trigonal Co1 In1 O6 Te1 (P312, no. 149) | r²SCAN+U | electrons per atom (filled shells, Te 5s): 0.7 | band centre from the valence band top (filled shells, Te 5s): -9.72 eV | electrons per atom (filled shells, Te 5p): 1.2 | band centre from the valence band top (filled shells, Te 5p): -5.77 eV | electrons per atom (filled shells, O 2p): 5.0 | band centre from the valence band top (filled shells, O 2p): -3.05 eV
Rb2CeCl4F2 (C2/m) | r²SCAN+rVV10 | electrons per atom (filled shells, Cl 3p): 5.5 | band centre from the valence band top (filled shells, Cl 3p): -0.90 eV | electrons per atom (filled shells, F 2p): 5.4 | band centre from the valence band top (filled shells, F 2p): -2.81 eV
monoclinic Ag2 Ba1 F8 Si1 (P2/m, no. 10) | r²SCAN | electrons per atom (filled shells, Ag 4d): 9.9 | band centre from the valence band top (filled shells, Ag 4d): -1.11 eV | electrons per atom (filled shells, Ba 5p): 5.9 | band centre from the valence band top (filled shells, Ba 5p): -10.93 eV | electrons per atom (filled shells, Si 3p): 0.6 | band centre from the valence band top (filled shells, Si 3p): -6.78 eV
orthorhombic Ni1 Ti3 (Cmcm, no. 63) | r²SCAN | electrons per atom (filled shells, Ti 3d): 3.0 | band centre from the Fermi level (filled shells, Ti 3d): -1.52 eV | electrons per atom (filled shells, Ni 3d): 8.8 | band centre from the Fermi level (filled shells, Ni 3d): -2.53 eV
tetragonal Al1 Cu1 Pd2 (P4/mmm, no. 123) | r²SCAN | electrons per atom (filled shells, Pd 4d): 9.4 | band centre from the Fermi level (filled shells, Pd 4d): -3.71 eV | electrons per atom (filled shells, Cu 3d): 9.8 | band centre from the Fermi level (filled shells, Cu 3d): -2.48 eV | electrons per atom (filled shells, Al 3p): 2.2 | band centre from the Fermi level (filled shells, Al 3p): -4.32 eV
trigonal As2 Cu3 Pd4 (P3̄m1, no. 164) | r²SCAN | electrons per atom (filled shells, As 4p): 3.5 | band centre from the Fermi level (filled shells, As 4p): -4.91 eV
orthorhombic Ca3 Ga4 Ge4 (Immm, no. 71) | r²SCAN | electrons per atom (filled shells, Ge 4p): 3.1 | band centre from the Fermi level (filled shells, Ge 4p): -3.15 eV
AgZnGa6 (C2/m) | r²SCAN | electrons per atom (filled shells, Ag 4d): 9.7 | band centre from the Fermi level (filled shells, Ag 4d): -5.58 eV | electrons per atom (filled shells, Zn 3d): 9.9 | band centre from the Fermi level (filled shells, Zn 3d): -7.87 eV | electrons per atom (filled shells, Ga 4s): 1.3 | band centre from the Fermi level (filled shells, Ga 4s): -5.87 eV
monoclinic Cd4 Se6 Si1 (Cc, no. 9) | r²SCAN+rVV10 | electrons per atom (filled shells, Cd 4d): 10 | band centre from the valence band top (filled shells, Cd 4d): -7.88 eV | electrons per atom (filled shells, Si 3p): 2.3 | electrons per atom (filled shells, Se 4p): 4.9 | band centre from the valence band top (filled shells, Se 4p): -2.06 eV
tetragonal Co1 In3 Ti12 (P4/mmm, no. 123) | r²SCAN | electrons per atom (filled shells, Ti 3d): 2.9 | band centre from the Fermi level (filled shells, Ti 3d): -1.51 eV | electrons per atom (filled shells, Co 3d): 7.7 | band centre from the Fermi level (filled shells, Co 3d): -2.59 eV | electrons per atom (filled shells, In 5s): 1.2 | band centre from the Fermi level (filled shells, In 5s): -6.37 eV
Rb6NbP4 (P63mc) | r²SCAN+rVV10 | electrons per atom (filled shells, Rb 4p): 6.0 | band centre from the Fermi level (filled shells, Rb 4p): -11.77 eV | electrons per atom (filled shells, Nb 4d): 4.1 | electrons per atom (filled shells, P 3p): 4.3 | band centre from the Fermi level (filled shells, P 3p): -1.16 eV
monoclinic Fe2 O4 Yb1 (C2/m, no. 12) | r²SCAN+U | electrons per atom (filled shells, Yb 5d): 1.1 | band centre from the Fermi level (filled shells, Yb 5d): -4.83 eV | electrons per atom (filled shells, Yb 4f): 13.3 | band centre from the Fermi level (filled shells, Yb 4f): -1.73 eV | electrons per atom (filled shells, Fe 3d): 5.9 | band centre from the Fermi level (filled shells, Fe 3d): -6.28 eV
triclinic Fe1 Li4 O12 Sb1 W2 (P1, no. 1) | r²SCAN+U | electrons per atom (filled shells, Fe 3d): 5.6 | band centre from the valence band top (filled shells, Fe 3d): -5.51 eV | electrons per atom (filled shells, W 5d): 3.0 | band centre from the valence band top (filled shells, W 5d): -4.50 eV | electrons per atom (filled shells, Sb 5s): 0.6 | band centre from the valence band top (filled shells, Sb 5s): -8.81 eV
tetragonal Ga2 Rh9 W1 (P4/mmm, no. 123) | r²SCAN | electrons per atom (filled shells, W 5d): 4.7 | band centre from the Fermi level (filled shells, W 5d): -3.60 eV | electrons per atom (filled shells, Rh 4d): 8.2 | band centre from the Fermi level (filled shells, Rh 4d): -2.80 eV | electrons per atom (filled shells, Ga 4s): 1.1 | band centre from the Fermi level (filled shells, Ga 4s): -7.16 eV
cubic Au4 In1 La1 (F4̄3m, no. 216) | r²SCAN | electrons per atom (filled shells, La 5d): 2.2 | band centre from the Fermi level (filled shells, La 5d): -3.46 eV | electrons per atom (filled shells, La 4f): 0.2 | band centre from the Fermi level (filled shells, La 4f): -2.35 eV | electrons per atom (filled shells, Au 5d): 9.7 | band centre from the Fermi level (filled shells, Au 5d): -4.78 eV
orthorhombic Ni5 Zr3 (Cmcm, no. 63) | r²SCAN | electrons per atom (filled shells, Zr 4d): 3.1 | band centre from the Fermi level (filled shells, Zr 4d): -2.51 eV | electrons per atom (filled shells, Ni 3d): 8.8 | band centre from the Fermi level (filled shells, Ni 3d): -2.28 eV